Formula & System & Functional & Principal ¹³C hyperfine value (smallest in size) [MHz] & Principal ¹³C hyperfine value (middle in size) [MHz] & Principal ¹³C hyperfine value (largest in size) [MHz] & Core-polarization part of the isotropic ¹³C hyperfine coupling [MHz] \\
\hline
4H-carborundum & point defect Zn_Si, 4H polytype, charge -1, spin 1/2, on the hexagonal site of Si, about Cs symmetry, nucleus: C with 4 Si at 1.88 to 1.89 Å, 2.94 Å from the atom with the most spin & hybrid DFT (HSE06) & 5.84 & 6.13 & 18.0 & -4.21 \\